DFT results

Crystal  Space group  Case  Method  Remark  Result
AuPtK₅O₂  #123  neutral H at an interstitial site, 36 atoms/cell  DFT-r2SCAN  -  net spin moment of the cell 1 μB; largest spin moment on one atom 0.126 μB
PdCo₄  #164  -  MEAM (force field)  without LO-TO splitting  highest zone-center phonon frequency 321 cm⁻¹